## V_O defect in the vicinity of the interface between Al2O3 and the As-terminated (001) surface of In0.5Ga0.5As, 1.8 Å deep in a-Al2O3 from interface 1 (top As-terminated (001) surface of In0.5Ga0.5As), 4-fold Al-coordinated site
hybrid DFT (HSE06) results
remark: one site in one model; one charge is only metastable; the glass itself may hold the carrier; this method missed its lab check
transition level above valence band of In0.5Ga0.5As (0/-1): 1.23 eV
transition level below conduction band of In0.5Ga0.5As (0/-1): -0.71 eV
transition level above valence band of amorphous Al2O3 (0/-1): 5.23 eV
transition level below conduction band of amorphous Al2O3 (0/-1): 0.20 eV
transition level above valence band of In0.5Ga0.5As (0/-2): 1.06 eV
transition level below conduction band of In0.5Ga0.5As (0/-2): -0.55 eV